According to r²SCAN, orthorhombic hafnium platinum silicide (HfPtSi) (Pnma, no. 62) has a crystal density of 13.89 g/cm^3, an energy relative to the most stable decomposition products of -97 meV per atom, a cohesive energy per atom of 6.73 eV atom⁻¹ and a density of states at the Fermi level of 0.07 per eV per atom. According to r²SCAN, orthorhombic indium tungsten oxide (In2W2O5) (Pbca, no. 61) has a crystal density of 8.45 g/cm^3, an energy relative to the most stable decomposition products of 27 meV per atom, a cohesive energy per atom of 5.60 eV atom⁻¹ and a density of states at the Fermi level of 0.20 per eV per atom. According to PBEsol, monoclinic indium boride (In3B4) (C2/m, no. 12) has a crystal density of 5.77 g/cm^3 and a density of states at the Fermi level of 0.15 per eV per atom. According to r²SCAN, monoclinic gallium titanium nitride (GaTiN2) (P2/m, no. 10) has a crystal density of 4.54 g/cm^3, an energy relative to the most stable decomposition products of 442 meV per atom and a cohesive energy per atom of 5.13 eV atom⁻¹. According to r²SCAN+rVV10, triclinic Ag2CuO(SeO3) (P-1, no. 2) has a crystal density of 6.48 g/cm^3, an energy relative to the most stable decomposition products of 69 meV per atom and a cohesive energy per atom of 3.65 eV atom⁻¹. According to r²SCAN+rVV10, orthorhombic zinc tin antimonide (ZnSn2Sb2) (Imma, no. 74) has a crystal density of 5.70 g/cm^3, an energy relative to the most stable decomposition products of 30 meV per atom, a cohesive energy per atom of 2.88 eV atom⁻¹ and a density of states at the Fermi level of 0.06 per eV per atom. At the r²SCAN level, BaCa2O3 (I4/mmm) shows a crystal density of 4.40 g/cm^3, an energy relative to the most stable decomposition products of 155 meV per atom and a cohesive energy per atom of 5.37 eV atom⁻¹. According to r²SCAN+rVV10, hexagonal iron antimonide (Fe3Sb2) (P-6m2, no. 187) has a crystal density of 8.19 g/cm^3, an energy relative to the most stable decomposition products of 173 meV per atom, a cohesive energy per atom of 3.90 eV atom⁻¹ and a density of states at the Fermi level of 0.53 per eV per atom. According to r²SCAN, MnNiAl (I4mm) has a crystal density of 6.01 g/cm^3, an energy relative to the most stable decomposition products of 85 meV per atom, a cohesive energy per atom of 4.20 eV atom⁻¹ and a density of states at the Fermi level of 0.45 per eV per atom. At the r²SCAN level, hexagonal niobium manganese germanide (Nb2Mn3Ge) (P6_3/mmc, no. 194) shows a crystal density of 7.97 g/cm^3, an energy relative to the most stable decomposition products of 16 meV per atom, a cohesive energy per atom of 4.64 eV atom⁻¹ and a density of states at the Fermi level of 0.66 per eV per atom. According to r²SCAN, monoclinic iron aluminum silicide (Fe3Al4Si) (C2/c, no. 15) has a crystal density of 4.86 g/cm^3, an energy relative to the most stable decomposition products of 235 meV per atom, a cohesive energy per atom of 4.16 eV atom⁻¹ and a density of states at the Fermi level of 0.36 per eV per atom. According to r²SCAN+rVV10, tetragonal copper indium telluride (Cu5InTe4) (P-42m, no. 111) has a crystal density of 6.67 g/cm^3, an energy relative to the most stable decomposition products of 175 meV per atom, a cohesive energy per atom of 3.33 eV atom⁻¹ and a density of states at the Fermi level of 0.15 per eV per atom.